Zr$_6$Hg$_2$C$_5$ [R$\bar{3}$m] by r²SCAN → total magnetic moment per atom 0.0 μ_B/atom
Sr$_3$Pr$_4$O$_9$ [P$\bar{3}$m1] by r²SCANh (remark: 4f moments left out) → total magnetic moment per atom 0.0 μ_B/atom
LiOH·H2O [C2221] by r²SCAN+rVV10 → total magnetic moment per atom 0.0 μ_B/atom
WO$_3$ [Ima2] by r²SCAN → total magnetic moment per atom 0.0 μ_B/atom
BeAu$_2$O$_4$ [I4$_1$/amd] by r²SCAN+rVV10 → total magnetic moment per atom 0.0 μ_B/atom
Ga$_2$AlN$_3$ [Imm2] by r²SCAN → total magnetic moment per atom 0.0 μ_B/atom
Li2GeOSe2 [Cmc21] by r²SCAN → total magnetic moment per atom 0.0 μ_B/atom
Nd$_5$AgCdBi [Fmmm] by GGA-PBEsol (remark: 4f moments left out) → total magnetic moment per atom 0.0 μ_B/atom